Calculated properties

compound & space group & theory & remark & result & observed \\
\hline
BiCs2Sb & P2_12_12_1 & r²SCAN+rVV10 & - & formation energy -0.58 eV per atom & - \\
NbCl2F2 & Immm & the Bethe-Salpeter equation (on r²SCAN's bands) & - & height of the lowest singlet exciton above the lowest triplet 480.9 meV; binding energy of the lowest singlet exciton by the Bethe-Salpeter equation 2.074 eV & - \\
Na2MgGeS4 & Pc & a fit to the RPA's screening (on r²SCAN's bands) & - & inverse range of the screening 1.20 Å⁻¹ & - \\
GeCl3 & R-3 & rev-vdW-DF2 & - & net magnetic moment 0.00 μB per atom & - \\
La2CI & P6_3/mmc & DFT-r2SCAN & - & density 6.33 g/cm³; cohesive energy 5.09 eV/atom; states at Fermi level 0.54 per eV per atom & - \\
ordered NaIn0.5Ga0.5Te2 & I-4 & r²SCAN+rVV10 & - & volume 35.0 Å³ per atom & - \\
TiGa2Al & I4/mmm & DFT-r2SCAN & - & net magnetic moment 0.00 μB per atom & - \\
YbSbN2 & R-3m & DFT-PBE & - & net magnetic moment 0.00 μB per atom & - \\
Cu2Sr3O4Br2 & I4/mmm & r²SCAN, from the optical spectrum & - & plasma energy of the free electrons 2.96 eV & - \\
ZrPO3N & Cc & r²SCAN+D4 & - & formation energy -2.64 eV per atom & - \\
ordered Hf0.25Ti0.75Os & Im-3m & DFT-r2SCAN & - & net magnetic moment 0.00 μB per atom & - \\
Sr6Si2NH & I4/m & DFT-r2SCAN & - & volume 27.0 Å³ per atom & - \\
LiBF4 & I4_1/amd & DFT-r2SCAN & - & electronic permittivity 1.89; lowest optical vibration 62 cm⁻¹; highest vibration at Γ, with the longitudinal shift 1215 cm⁻¹; polar coupling factor 1/ε∞ − 1/ε0 0.473 & - \\
CdP2 & Pna21 & G0W0 with spin-orbit coupling & - & computed band gap 2.15 eV & CdP2 (phase not stated): band gap 1.93 eV (approximate) \\
V4SiSb2 & I4/mcm & r²SCAN+rVV10 & - & largest atomic moment 1.42 μB; magnetisation 0.00 T; size of the spin polarisation at Fermi level 0.0 %; lead of parallel spins over the best other order -75 meV per magnetic atom & - \\
AgSb2Se3Cl & P-1 & r²SCAN+rVV10 & - & formation energy -0.41 eV per atom & - \\
Hf3RhN & Cmcm & DFT-r2SCAN & - & formation energy -1.23 eV per atom & - \\
HgB2Se4 & I-4 & DFT-r2SCAN & - & Fröhlich coupling α of the electrons 0.55; binding of the electrons' large polaron 9.1 meV; Fröhlich coupling α of the holes 1.10; binding of the holes' large polaron 18.3 meV; electronic permittivity behind the polarons 8.52; static permittivity behind the polarons 13.1 & - \\
Sc2PCl2 & P-3m1 & DFT-PBEsol & - & resistivity at 300 K 25.4 μΩ cm & - \\
In4SrP & Cmcm & DFT-r2SCAN & - & density 5.70 g/cm³; energy above competing phases 100 meV/atom; cohesive energy 2.86 eV/atom; states at Fermi level 0.35 per eV per atom & - \\
PbRbBO3 & P3 & DFT-r2SCAN & - & density 4.72 g/cm³ & - \\
CaGeP2S6 & P2_1/c & r²SCAN+rVV10 & - & net magnetic moment 0.00 μB per atom & - \\
ZrCaNI3 & P2_1/c & r²SCAN+rVV10 & or more & electron mass in the heaviest direction 50 mₑ; hole mass in the heaviest direction 50 mₑ & - \\
Nb2Ti4O13 & C2/c & r²SCAN with independent particles and HSE06's gap, at 589 nm & - & birefringence at 589 nm, if that lies below the direct gap 0.109; refractive index at 589 nm, if that lies below the direct gap 2.48 & - \\
Sr3GeO & Pnma & r²SCAN+rVV10 & - & density 4.59 g/cm³; energy above competing phases -22 meV/atom; cohesive energy 4.19 eV/atom & - \\
ScSiB3O8 & P2_1/c & DFT-HSE06 & - & computed band gap 5.64 eV & - \\
CaNaP & F-43m & r²SCAN+rVV10 & - & formation energy -0.99 eV per atom & - \\
ordered Na2W0.5Mo1.5O7 & Cmc2_1 & r²SCAN+rVV10 & - & computed least direct gap 3.52 eV & - \\
CuI & Cmcm & r²SCAN+rVV10 & - & density 5.80 g/cm³; energy above competing phases 85 meV/atom; cohesive energy 2.90 eV/atom & CuI (F-43m): cohesive energy 123 kcal/mol; CuI (marshite, F-43m): density 5.63 g/cm³ \\
Li3Lu2Te4 & R-3m & DFT-r2SCAN & - & density 6.28 g/cm³; energy above competing phases 62 meV/atom; cohesive energy 3.78 eV/atom; states at Fermi level 0.31 per eV per atom & - \\
CoTeSeBr2 & Pm & r²SCAN+rVV10 & - & net magnetic moment 0.05 μB per atom & - \\
CaZnGa & P-6m2 & DFT-r2SCAN & - & density 4.59 g/cm³; cohesive energy 2.60 eV/atom; states at Fermi level 0.375 per eV per atom & - \\